the elementary step CH₃CH₂OH* → CH₃CH₂O* + H* over Mo(110) in the presence of 1.7 adsorbed PhEt molecules per nm² (1.75 nm² cell, PhEt: ethylbenzene) was studied in rev-vdW-DF2 (remark: this method missed its lab check on clean surfaces' barriers; the search may have missed a lower arrangement of the layer; the clean surface's cell may differ in width), where its transition-state energy relative to that on the clean surface, both referenced to the gas phase equals 0.11 eV.

the conversion of adsorbed CH₃OH to adsorbed CH₃O plus adsorbed hydrogen on Ru(0001) covered beforehand by 1.3 DMPD per nm² (1.59 nm² cell, dmpd: 2,4-dimethylpentadienyl) was studied in RPBE//rev-vdW-DF2 (remark: the clean surface's cell may differ in width), where its transition-state energy relative to that on the clean surface, both referenced to the gas phase equals -0.03 eV.

Within RPBE//rev-vdW-DF2, the reaction CH3CH2OH* → CH3CH2O* + H* on Ir(111) precovered with 2.5 Me-amd per nm² (1.61 nm² cell, Me-amd: N,N'-dimethylacetamidinate) (remark: it binds differently on the clean surface; the clean surface's cell may differ in width) is found to have a transition-state energy relative to that on the clean surface, both referenced to the gas phase of 0.20 eV.